Computed values

NiVZr [Amm2], neutral vacant zirconium site (next to 5 Ni, 7 V and 4 Zr), calculated in a cell of 36 atoms by DFT-PBEsol → DOS within ~0.4 eV of EF 1.195 states/eV per atom
Ni7Pd [R-3m] by DFT-r2SCAN (remark: doubtful: it includes the strain energy of another functional's geometry) → formation enthalpy 0.06 eV per atom
TiNbGe [P-62m], (10-10) surface, 11.9 Å film by DFT-r2SCAN → surface energy per unit area 2.37 J/m^2
CaTaPd6 [P4/mmm] by r²SCAN+SOC (remark: doubtful) → DOS within ~0.4 eV of EF 0.255 states/eV per atom
HfZr3S6Se2 [P2/m], V substituting for Zr (site 3 of 3), 1 in 6 by r²SCAN+D3(BJ)-ATM → computed E_gap (HOMO-LUMO) 0.000 eV
BiScCa2O6 [P21/c], arsenic incorporated on the bismuth sublattice, 1 of 4 replaced by PET-OMat-S (machine-learned potential) → substitution energy E_sub -1.21 eV
Ba2Ca2Cd2AsPBi2 [Cm] by DFT-r2SCAN → hole effective mass (harmonic mean over directions) 0.164 m_e, excess enthalpy over a mechanical mixture of Cmc21 BaCaCdAsBi and Cmc21 BaCaCdPBi 0.640 meV atom⁻¹
tetragonal SrTiO3 [I4/mcm], V substituting for Sr, 1 in 8 by vdW-DF (remark: doubtful: it includes the strain energy of another functional's geometry) → substitution energy E_sub 5.56 eV
Ge3Si [I-42d] by DFT-HSE06 → average volume per atom 22.1 Å³ per atom
Bi2AuPtBa [P21/m] by DFT-r2SCAN → average volume per atom 27.6 Å³ per atom
In4AlGaP2Bi4 [C222] by DFT-r2SCAN → excess enthalpy over a mechanical mixture of I-4m2 In2GaPBi2 and I-4m2 In2AlPBi2 0.812 meV atom⁻¹
Ti2ZnAl3 [P63/mmc] by r²SCAN+rVV10 → DOS within ~0.4 eV of EF 0.604 states/eV per atom
SnAu2F8 [P-1] by rVV10 (remark: without LO-TO splitting) → highest optical phonon frequency at Γ 603 cm^-1
Sn4Rh3 [R-3m], cobalt incorporated on the rhodium sublattice (next to 2 Rh and 6 Sn), 1 of 12 replaced by OFR2 (remark: doubtful: it includes the strain energy of another functional's geometry) → substitution energy E_sub 1.03 eV
Nb5Mo4 [I4/mmm], (110) surface, 6.8 Å film by DFT-HSE06 → computed E_gap 0.00 eV
TiZr3Se2Te6 [P2/m], 2D slab, 2 layers thick by HSE06+D3(BJ) → computed E_gap 0.00 eV
SrKBrI2 [Cmcm] by r²SCAN+rVV10 (remark: doubtful: it includes the strain energy of another functional's geometry) → formation enthalpy -2.21 eV per atom
InIr2W [P4/mmm] by DFT (LDA) → DOS within ~0.4 eV of EF 0.482 states/eV per atom
AlCa3O [Pm-3m], iron incorporated on the aluminum sublattice, with 25% iron by DFT-PBEsol (remark: doubtful: the run may have ended in a false, metastable or unconverged electronic or spin state) → DOS within ~0.4 eV of EF 0.738 states/eV per atom, spin polarization near the Fermi level -35.20 %, net spin magnetisation per cell 1.573 μ_B, maximum atom-resolved spin moment 2.548 μ_B
CuCaO2 [Cmcm], (001) face, 5.7 Å thick film by PET-MAD-S 1.6 (machine-learned potential) → surface energy per unit area 1.21 J/m^2
NaCl-type neptunium monotelluride, (110) face, 4.3 Å thick film by DFT-HSE06 → net magnetization 2.50 Bohr magnetons per atom
Al2AuZr2 [P4/mbm], silver incorporated on the gold sublattice, 1 of 8 replaced by DFT-PBEsol → DOS within ~0.4 eV of EF 0.443 states/eV per atom
Ba2AuGa3Ge4 [P-4m2], neutral Ga vacancy (5-fold site), 30-atom cell by HSEsol → DOS within ~0.4 eV of EF 0.316 states/eV per atom
Bi4SnLa8Te3 [R-3m], indium incorporated on the bismuth sublattice (site 1 of 2), 1 of 8 replaced by PET-OMat-S (machine-learned potential) → substitution energy E_sub 1.39 eV